Calculated properties

Task: estimate the r²SCAN+rVV10 result for a single W adatom on the Cu_0.75Pb_0.25 top layer of Cu(111) (remark: this method missed its lab check on metal adatoms; functionals disagree on its spin; the added element's arrangement is assumed; one such structure, met by chance).
Answer: E_ads relative to the isolated atom, incorporated or surface-restructured configuration -5.369 eV

Q: What does r²SCAN+rVV10 give for one Mo atom adsorbed on Si(111) with each topmost Si atom capped by a single Cl (remark: this method missed its lab check on metal adatoms; one such structure, met by chance)?
A: The E_ads relative to the isolated atom, incorporated or surface-restructured configuration is -3.572 eV.

Q: What does GGA-PBEsol give for an isolated W adatom on Pd(100) (remark: the same calculation in r2SCAN+rVV10 missed its lab check on metal adatoms; one such structure, met by chance)?
A: The E_ads relative to the isolated atom, incorporated or surface-restructured configuration is -9.426 eV.